DFT results

DFT-PBEsol run on Ir adatom on Ir(111) (remark: the same calculation in r2SCAN+rVV10 missed its lab check on metal adatoms) finished: E_ads (vs. isolated atom, negative = bound) = -6.134 eV
DFT-PBEsol run on isolated Ru adatom on 1 ML pseudomorphic Al/Ru(0001) (remark: the same calculation in r2SCAN+rVV10 missed its lab check on metal adatoms; the added element's arrangement is assumed) finished: E_ads (vs. isolated atom, negative = bound) = -6.194 eV
DFT-PBEsol run on single Cu adatom on the Cu_0.75Ir_0.25 surface alloy on Cu(100) (alloyed in the top layer only) (remark: the same calculation in r2SCAN+rVV10 missed its lab check on metal adatoms; the adatom is partly embedded, or the surface buckles under it; the added element's arrangement is assumed) finished: E_ads (vs. isolated atom, negative = bound) = -3.895 eV
HSE06+D3(BJ)//r2SCAN+rVV10 run on single Au adatom on clean GaN(10-10) (remark: the same calculation in r2SCAN+rVV10 missed its lab check on metal adatoms) finished: E_ads (vs. isolated atom, negative = bound) = -1.999 eV
DFT-PBEsol run on a single W adatom on Mo(110) under 1.5% of biaxial compression (remark: the same calculation in r2SCAN+rVV10 missed its lab check on metal adatoms) finished: E_ads (vs. isolated atom, negative = bound) = -7.261 eV
DFT-PBEsol run on single Pb adatom on 1L-MoS2 (remark: the same calculation in r2SCAN+rVV10 missed its lab check on metal adatoms) finished: E_ads (vs. isolated atom, negative = bound) = -1.124 eV
RPBE run on single Ru adatom on Cr-substituted W(110) (Cr in 1/4 of the top layer) (remark: the same calculation in r2SCAN+rVV10 missed its lab check on metal adatoms; the slab's magnetism may be an artefact; the added element's arrangement is assumed) finished: E_ads (vs. isolated atom, negative = bound) = -6.235 eV
RPBE run on single Ru atom adsorbed on a two-monolayer pseudomorphic Ru film on Rh(111) (remark: the same calculation in r2SCAN+rVV10 missed its lab check on metal adatoms; the added element's arrangement is assumed) finished: E_ads (vs. isolated atom, negative = bound) = -4.757 eV